Computed values

[r2SCAN] InGaZnO4 in the amorphous state, Ga atom (bonded to 5 O; to 4 O without the defect; 3.79 Å from the defect) at an O vacancy (charge +2; the missing O was bonded to 1 Ga and 2 Zn; nearest metals Zn at 2.0 Å, Zn at 2.0 Å, Ga at 2.6 Å, Ga at 2.9 Å and In at 3.7 Å) (remark: not checked against measurements; a learned potential made the glass; includes a lasting rearrangement of the glass; without the cell's charged background, about 0.2 eV higher per unit of positive charge; with the core hole its sign may differ): initial-state Ga 1s binding energy relative to the average for gallium in the defect-free film = 0.03 eV, change in the atom's initial-state Ga 1s binding energy on introducing the defect = -0.14 eV